{"compound": "trigonal ZrWS3Se", "space_group": "P3m1", "system": "neutral sulfur-on-selenium antisite defect (S_Se), 24-atom cell", "method": "rev-vdW-DF2", "electronic density of states near the Fermi level (within about 0.4 eV) [states/eV per atom]": 0.199}
{"compound": "rhombohedral ordered Ga0.8Al0.2P(11-20)", "space_group": "R3m", "system": "3.8 Å film", "method": "vdW-DF-cx", "theoretical electronic band gap [eV]": 1.9}
{"compound": "scheelite-type LuVO4", "space_group": "I41/a", "system": "(001) surface, 5.5 Å film", "experiment": "bulk LuVO4 (I41/amd): band gap 3.8 eV (single crystal)", "method": "DFT (PBEsol)", "theoretical electronic band gap [eV]": 2.9}
{"compound": "SnGe2N4", "space_group": "P21/m", "system": "(010) surface, 6.4 Å film", "method": "r2SCAN meta-GGA", "surface energy σ [J/m²]": 1.9}
{"compound": "monoclinic CoPt3Si4", "space_group": "Pm", "system": "neutral platinum monovacancy (V_Pt) (site 2 of 3), 32-atom cell", "method": "r²SCAN+rVV10", "electronic density of states near the Fermi level (within about 0.4 eV) [states/eV per atom]": 0.227}
{"compound": "rutile GeO2(001)", "space_group": "P4_2/mnm", "system": "4.3 Å film", "method": "HSE06@PBE", "electron affinity χ [eV]": 6.0}
{"compound": "RuFe2", "space_group": "Fmmm", "system": "(100) surface, 5.7 Å film", "method": "DFT (PBE)", "electronic density of states near the Fermi level (within about 0.2 eV) [states/eV per atom]": 1.112, "spin polarization near E_F [%]": -5.40, "largest single-site spin moment (m_max) [Bohr magnetons]": 2.793}
{"compound": "trigonal HfSnS2Se2", "space_group": "P3m1", "system": "bismuth-on-tin substitution (Bi_Sn), 1 in 4", "method": "HSE06 hybrid DFT", "theoretical energy gap between occupied and unoccupied states [eV]": 0.000}